First-principles data

| compound | symmetry | theory | remark | ΔHf [eV/atom] |
|---|---|---|---|---|
| Ti₂PbBaO₆ | Fm-3m | GGA-PBE | doubtful: it includes the strain energy of another functional's geometry | -2.68 |